First-principles data

Within DFT-r2SCAN, Pd3Cu3Zn2Al4 (P-3m1) is found to have a crystal density of 7.68 g cm⁻³, a decomposition energy ΔEd (compound minus competing phases) of 48 meV per atom, a cohesive energy of the solid of 3.94 eV per atom and a Fermi-level density of states of 0.24 per eV per atom.
ZnAl₂SiN₄ (Pc) was studied in DFT-r2SCAN, where its crystal density equals 4.08 g cm⁻³, its decomposition energy ΔEd (compound minus competing phases) equals 13 meV per atom and its cohesive energy of the solid equals 5.35 eV per atom.
Within DFT-r2SCAN, the (110) surface of Ba2IrTaO6 (Fm-3m) is found to have a γ_surf of 1.71 J/m^2.
C4AF (P2₁/m) was studied in r2SCAN+U, where its magnetic moment per atom equals 0.00 μ_B/atom.
Within DFT-r2SCAN, LaBi₁₂Sc₁₁O₃₆ (P1) is found to have a crystal density of 7.38 g cm⁻³ and a cohesive energy of the solid of 5.49 eV per atom.
Within r2SCAN+rVV10, CsGa₃Zr₃Te₃ (Immm) is found to have an E_form of -0.85 eV per atom.
Within DFT-HSE06, Y₂Bi₁₂GeRuO₂₄ (R-3) is found to have a calculated E_gap of 2.19 eV.
strontium selenogallate (Fddd) was studied in DFT-HSE06, where its calculated E_gap equals 3.07 eV.